Compound & Symmetry & Theory & Result \\
\hline
hexagonal K6InTe4Cl & P63mc & r2SCAN+rVV10 & 298 K rms displacement ⟨u_c²⟩^(1/2) of potassium atoms 0.183 Å; r.m.s. amplitude of thermal vibration of K transverse to the c-axis at T = 298 K 0.171 Å; 298 K rms displacement ⟨u_c²⟩^(1/2) of indium atoms 0.151 Å; r.m.s. amplitude of thermal vibration of In transverse to the c-axis at T = 298 K 0.119 Å; 298 K rms displacement ⟨u_c²⟩^(1/2) of tellurium atoms 0.168 Å; r.m.s. amplitude of thermal vibration of Te transverse to the c-axis at T = 298 K 0.153 Å \\
trigonal BiB2O4(OH) & P31 & DFT (r2SCAN) & 298 K rms displacement ⟨u_c²⟩^(1/2) of oxygen atoms 0.096 Å; r.m.s. amplitude of thermal vibration of O transverse to the c-axis at T = 298 K 0.091 Å \\
orthorhombic In2HfO5 & Pnma & DFT (r2SCAN) & rms vibrational amplitude of In in the a direction at 298 K 0.079 Å; √⟨u_b²⟩ of In at 298 K 0.072 Å; 298 K rms displacement ⟨u_c²⟩^(1/2) of indium atoms 0.077 Å; rms vibrational amplitude of Hf in the a direction at 298 K 0.068 Å; √⟨u_b²⟩ of Hf at 298 K 0.051 Å; 298 K rms displacement ⟨u_c²⟩^(1/2) of hafnium atoms 0.066 Å \\
monoclinic Be3(PO4)2·2H2O & C2/c & DFT (r2SCAN) & rms vibrational amplitude of P in the a direction at 298 K 0.072 Å; √⟨u_b²⟩ of P at 298 K 0.069 Å; 298 K rms displacement ⟨u_c²⟩^(1/2) of phosphorus atoms 0.072 Å; rms vibrational amplitude of O in the a direction at 298 K 0.099 Å; √⟨u_b²⟩ of O at 298 K 0.099 Å; 298 K rms displacement ⟨u_c²⟩^(1/2) of oxygen atoms 0.103 Å \\
orthorhombic LiEuO2 & Pnma & DFT (r2SCAN) & rms vibrational amplitude of Li in the a direction at 298 K 0.114 Å; √⟨u_b²⟩ of Li at 298 K 0.167 Å; 298 K rms displacement ⟨u_c²⟩^(1/2) of lithium atoms 0.097 Å; rms vibrational amplitude of Eu in the a direction at 298 K 0.079 Å; √⟨u_b²⟩ of Eu at 298 K 0.067 Å; 298 K rms displacement ⟨u_c²⟩^(1/2) of europium atoms 0.080 Å \\
trigonal NiPdV2O8 & P-3m1 & r2SCAN+U & 298 K rms displacement ⟨u_c²⟩^(1/2) of nickel atoms 0.070 Å; r.m.s. amplitude of thermal vibration of Ni transverse to the c-axis at T = 298 K 0.079 Å; 298 K rms displacement ⟨u_c²⟩^(1/2) of palladium atoms 0.062 Å; r.m.s. amplitude of thermal vibration of Pd transverse to the c-axis at T = 298 K 0.058 Å; 298 K rms displacement ⟨u_c²⟩^(1/2) of vanadium atoms 0.074 Å; r.m.s. amplitude of thermal vibration of V transverse to the c-axis at T = 298 K 0.061 Å \\
paracelsian-type SrGa2Si2O8 & - & DFT (r2SCAN) & rms vibrational amplitude of Sr in the a direction at 298 K 0.090 Å; √⟨u_b²⟩ of Sr at 298 K 0.085 Å; 298 K rms displacement ⟨u_c²⟩^(1/2) of strontium atoms 0.102 Å; rms vibrational amplitude of Ga in the a direction at 298 K 0.079 Å; √⟨u_b²⟩ of Ga at 298 K 0.075 Å; 298 K rms displacement ⟨u_c²⟩^(1/2) of gallium atoms 0.081 Å \\
CuHg2GaTe4 & I-42m & r2SCAN+rVV10 & 298 K rms displacement ⟨u_c²⟩^(1/2) of copper atoms 0.143 Å; r.m.s. amplitude of thermal vibration of Cu transverse to the c-axis at T = 298 K 0.144 Å; 298 K rms displacement ⟨u_c²⟩^(1/2) of mercury atoms 0.159 Å; r.m.s. amplitude of thermal vibration of Hg transverse to the c-axis at T = 298 K 0.173 Å; 298 K rms displacement ⟨u_c²⟩^(1/2) of gallium atoms 0.123 Å; r.m.s. amplitude of thermal vibration of Ga transverse to the c-axis at T = 298 K 0.123 Å \\